Simulation summary

ordered In0.5Ga0.5AlO3 (R3) by r2SCAN+rVV10 → theoretical widest gap near the Fermi level 3.501 eV, theoretical gap between filled and empty levels 3.501 eV
CuAuSb(010) (Pmm2), 10.5 Å thick film by PBEsol → work function 4.62 eV
ordered Ge0.5Si0.5O2(110) (I4_1md), 6.5 Å thick film by HSE06@PBE → theoretical smallest direct gap 4.620 eV
Mo2WTaP4 (Pmm2), As replacing P (As_{P}) (next to 2 Mo and 4 W), (001) biaxial strain ε_∥ = -0.8% (ordered-cell indexing), 25% As by rev-vdW-DF2 → density of states within about 0.4 eV of the Fermi level 0.376 states/eV per atom
Nb2CN (R-3m), (11-20) surface, 4.7 Å film by PBE (remark: doubtful: it includes the strain energy of another functional's geometry) → surface energy 2.73 J/m2
ordered Mg0.75Zn0.25O (P-43m) by PBEsol → density 3.533 g/cm³, mean distance to the nearest neighbour 1.975 Å, lattice constant a 4.564 Å, mean distance from Zn to its 4 nearest neighbours 1.987 Å, mean distance from Mg to its 4 nearest neighbours 1.973 Å
GaAlO3(11-20) (R3c), 7.3 Å thick film by WC → electron affinity 4.82 eV
CoPtSi2 (Pmc21), (010) surface, 17.7 Å film by LDA (remark: doubtful: it includes the strain energy of another functional's geometry) → surface energy 2.63 J/m2
ordered W0.8Mo0.2(010) (Fmmm), 4.5 Å thick film by SevenNet-l3i5 (machine-learned potential) → surface energy 3.18 J/m2
rutile GeO2(100), 8.9 Å thick film by HSE06 → electron affinity 6.10 eV
Fe6PtMn (P4/mmm), neutral Fe-on-Mn antisite defect (Fe_{Mn}), 32-atom supercell, referenced to the pure elements by SevenNet-l3i5 (machine-learned potential) (remark: doubtful: it relaxed to a cell whose proportions differ from the given one's by over 8%) → formation energy 0.34 eV
C54-TiSi2(001), 8.6 Å thick film by PBEsol (remark: doubtful: it includes the strain energy of another functional's geometry) → surface energy 2.16 J/m2
CsCl-type WTa by PBEsol → density of states within about 0.4 eV of the Fermi level 0.718 states/eV per atom
ordered Hg0.5Zn0.5Se0.5Te0.5(11-20) (P3m1), 8.5 Å thick film by r²SCAN → surface energy 0.07 J/m2
NaYbS2 (R-3m), (11-20) surface, 5.8 Å film by HSE06 (remark: 4f levels left out) → electron affinity 2.40 eV
Te-I, neutral vacancy (v_{Te}), 27-atom supercell, referenced to the pure elements by PBEsol (remark: doubtful) → formation energy 0.71 eV; vs experiment: Te (P3121): vacancy formation energy 0.8 eV (single crystal, approximate, from quenched-in acceptor concentration attributed to vacancies, quenching)
ReMo3S8 (Pmm2) by GFN1-xTB (tight binding) (remark: doubtful: it relaxed to a cell whose proportions differ from the given one's by over 8%) → density of states within about 0.4 eV of the Fermi level 0.230 states/eV per atom
Al2Ga2ScLu3O12 (R3) by SevenNet-0 (machine-learned potential) → elastic constant C44 74.71 GPa, highest zone-centre vibration of the computed cell 674.3 cm⁻¹
rhombohedral FeBiO3, neutral Fe-on-Bi antisite defect (Fe_{Bi}), supercell size: 30 atoms by PBE → net spin moment of the cell 5 μB, largest spin moment on one atom 3.853 μB
chalcopyrite InCuS2(110), 5.9 Å thick film by PBE → electron affinity 4.31 eV; vs experiment: InCuS2 (chalcopyrite, I-42d): electron affinity 4.04 eV
VGaC2 (R3m), neutral missing C atom (Va_{C}) (next to 1 Ga and 3 V), supercell size: 28 atoms by PBE → mean outward shift of the defect site's first shell of neighbours 0.003 Å, largest shift of a host atom 0.082 Å
Sn3HfS7Se (P3m1) by HSE06@PBE → theoretical widest gap near the Fermi level 1.399 eV, theoretical gap between filled and empty levels 1.399 eV
Ni4As3Bi (Imm2) by r²SCAN → density of states within about 0.2 eV of the Fermi level 0.402 states/eV per atom
Pt2SnSe6 (C2/m), two-dimensional (2D) nanosheet, layer count 2 by LDA → ionization energy 5.35 eV